α-cristobalite SiO₂(101) with a single-silanol density of 4.9 nm⁻², band of the symmetric C-H stretch of CH3 bonded to Al (3 modes per cell) at the reacting site after the step O-SiMe3* + [AlMe2(OiPr)]2 → O-Al2Me3(OiPr)2* + SiMe4 (earlier: SiMe3(NMe2) binds at O-H and loses NMe2 as HNMe2), 1.6 nm² cell; rev-vdW-DF2 (remark: not checked against measurements; the product may have lower forms); integrated IR absorption intensity per cell, polarised along the surface normal: 9.1 km/mol
thermal ALD of PtSi on Si-terminated PtSi(011) (axes b < a < c) from Pt(CH3)2(cod), then SiHCl3, then H2, doses: 10 Pa for 2 s then 100 Pa for 10 s then 100 Pa for 10 s, with 5 s purges, cod: 1,5-cyclooctadiene; a mean-field microkinetic model on optB88-vdW//rev-vdW-DF2 (worse than guessing on published processes) (remark: this model missed its lab check; growth from the precursor alone may be false; the model has no sink for the precursor's carbon, so any that stays limits growth; some by-products' volatility is assumed; no growth of PtSi; that may be false, as this functional puts deposition too far uphill); net GPC (Pt, 200 °C): 0.00 atoms/nm²; net GPC (Si, 200 °C): 0.00 atoms/nm²
reaction ScCp2Cl* → ScCp2* + Cl* on Al/Sc-terminated Al3Sc(111) precovered with 10.3 Sc per nm², 2.03 nm² cell; harmonic transition-state theory on rev-vdW-DF2 (remark: this method missed its lab check on clean surfaces' barriers; the program warned about an electronic state; an adsorbed state may be short-lived; it may split as it lands; may be too fast, as any rise to the separated fragments isn't counted); log10 of the forward rate constant in s⁻¹ at 200 °C: 11.4; log10 of the forward rate constant in s⁻¹ at 300 °C: 11.7; log10 of the forward rate constant in s⁻¹ at 400 °C: 11.8
the gas-phase insertion TiI4 + SiHCl → Ti(SiHClI)I3; ωB97X-D3(BJ); change in entropy from reactants to products at 298 K and 1 bar: -151.0 J/(mol K); ZPE contribution to the enthalpy of reaction: 9.7 kJ/mol
HZO (HfZrO₄) (Pc), Y_Zr, polar orthorhombic phase, Hf and Zr in alternate (001) planes, charge +1, spin 1, about C1 symmetry, nucleus: Zr with 7 O at 2.08 to 2.19 Å, 2.13 Å from the atom with the most spin; DD-PBE0 on HSE06 geometries (remark: a lower, rearranged state exists; the isotropic part lacks core polarization); ⁹¹Zr anisotropic hyperfine coupling constant b (A∥ = a + 2b): -0.34 MHz
homogeneous gas reaction in which MoCl₄ oxidatively adds GeH₄ to afford MoH(GeH₃)Cl₄; ωB97X-D3(BJ); net atomic charge of Mo in the product from Hirshfeld population analysis: 0.57 e
O vacancy near the amorphous HfO₂/amorphous SiO₂ interface (model 2), 5.3 Å into the amorphous SiO2 from interface 1, total charge 0, reaction: Si-Si + H2 → Si-H + H-Si; hybrid DFT (HSE06) (remark: one path at one site in one model; not checked against measurements); forward reaction barrier: 1.84 eV; E_a,rev: 2.97 eV; ΔE = E_final − E_initial: -1.13 eV
iron interstitial in amorphous Al₂O₃, charge +3, Fermi level at mid-gap, mean over cells' lowest sites; PBEsol on r²SCAN geometries (remark: not checked against measurements; a learned potential made the glass; the glass settled further in some cells); solution energy with bulk iron as the reference state: 3.08 eV; incorporation energy relative to an isolated Fe atom: -2.58 eV
single Co adatom at an A step (with a square microfacet) of Mg(0001); transition-state theory on RPBE with r²SCAN+rVV10's prefactor (remark: the same calculation in r2SCAN+rVV10 missed its lab check on barriers; the adatom is metastable, as it's lower once it enters or rearranges the surface; only a scale, as the barrier is under 3 kT); terrace site-to-site jump frequency per path at 25 °C: 1e+11 s⁻¹; terrace site-to-site jump frequency per path at 100 °C: 1.8e+11 s⁻¹; terrace site-to-site jump frequency per path at 250 °C: 3.5e+11 s⁻¹; terrace site-to-site jump frequency per path at 400 °C: 5e+11 s⁻¹
Pt₂Al₃ (P3̄m1), freestanding 0.44-nm-diameter nanowire oriented along the [101̄0] direction, 7 atoms per repeat, as Al4Pt3; DFT (r2SCAN) (remark: partly reconstructed from the ideal cut); Fermi-level density of states D(E_F) after broadening (E_F lying in the energy gap): 0.107 states/(eV atom)
bixbyite yttrium(III) oxide, Zn_Y, charge 0, spin 1/2, on the Y site with 6 O at a mean 2.28 Å, about C1 symmetry; DD-PBE0 on HSE06 geometries (remark: a lower, rearranged state exists); N↑ − N↓ summed over all O atoms: 1.03 electrons; N↑ − N↓ summed over all Y atoms: -0.03 electrons; N↑ − N↓ summed over all Zn atoms: 0.00 electrons
Ge(111), with one H on each top Ge atom, after adsorbing 6.4 H per nm², 1.25 nm² cell; r²SCAN+rVV10 (remark: a rebuilt layer, which a real surface needn't reach); mean Bader charge of lifted surface Ge bonded to 2 H from the added atoms, before modification: 0.31 e; ⟨q_Bader⟩ after modification, lifted surface Ge bonded to 2 added H: 0.97 e
a-In-Zn-O (cation ratio In:Zn = 1:1), O atom (bonded to 1 In and 2 Zn at 1.88 to 2.09 Å), defect-free, quenched sample 7; HSE06 on r²SCAN geometries (remark: such values missed their lab check; a learned potential made the glass); oxygen-17 quadrupolar coupling C_Q: 2.10 MHz
amorphous In-Ga-Zn oxide (In:Ga:Zn = 1:2:1), O atom (neighbours Zn at 1.96 Å (which has 4 O), Ga at 1.97 Å (5 O), Ga at 1.97 Å (5 O); 2.56 Å from the defect) at an O vacancy holding one H (charge +1; as H on metal; the missing O was bonded to 1 In and 2 Zn; nearest metals Zn at 1.9 Å, In at 1.9 Å, Zn at 1.9 Å, Ga at 3.5 Å and Ga at 3.7 Å); DFT (r2SCAN) (remark: not checked against measurements; a learned potential made the glass; includes a lasting rearrangement of the glass; without the cell's charged background, about 0.2 eV higher per unit of positive charge; with the core hole its sign may differ); O 1s binding energy shift without final-state effects, relative to the O average in the defect-free film: 0.07 eV; O 1s BE shift (initial state only, same atom, defective minus pristine): 0.46 eV
tungsten carbide (WC) (P6̄m2), interstitial Ar diffusion, at rest Ar takes a site of C and pushes that atom out, at the highest saddle for diffusion in three dimensions, Ar next to 5 W and 4 C, host C displaced off the lattice sites; DFT (r2SCAN); d_min(Ar-W): 2.10 Å; d_min(Ar-C): 2.18 Å; distance from Ar to the nearest ideal C lattice site (vacant): 1.42 Å; jump length of Ar: 2.07 Å
a-In-Zn-O (cation ratio In:Zn = 1:5), O atom (neighbours Zn at 1.94 Å (which has 4 O), Zn at 1.95 Å (3 O), Zn at 2.02 Å (4 O), Zn at 2.11 Å (4 O); 3.54 Å from the defect) at an O vacancy holding one H (charge -1; as H on metal; the missing O was bonded to 1 In and 3 Zn; nearest metals Zn at 1.9 Å, Zn at 2.0 Å, Zn at 2.1 Å, In at 2.6 Å and Zn at 3.1 Å); LAK on r²SCAN geometries (remark: such values missed their lab check; a learned potential made the glass; metals trap two of the electrons, and in HSE06 such forms are almost never as stable as charge +1); oxygen-17 quadrupolar coupling C_Q: -1.98 MHz; η_Q: 0.81